{"compound": "Au4 Y2 Zn5", "space_group": "Fmmm, no. 69", "system": "neutral Au on the Zn site (Au_Zn) (site 3 of 3), 33-atom cell", "method": "r²SCAN", "density of states N(E) averaged over approximately EF ± 0.4 eV [states/eV per atom]": 0.353}
{"compound": "Br2 S2 Zr1", "space_group": "C2/m, no. 12", "system": "two-dimensional crystal, 2 layers", "method": "r2SCAN+D3(BJ)", "calculated VBM–CBM gap [eV]": 1.80}
{"compound": "Al1 Pt1 Ta1(110) slab", "space_group": "F4̄3m, no. 216", "system": "10.6 Å film", "method": "WC", "remark": "doubtful", "vacuum work function [eV]": 4.08}
{"compound": "Co1 Cu1", "space_group": "Pmma, no. 51", "method": "GGA-PBEsol", "volume per atom [Å3/atom]": 10.9}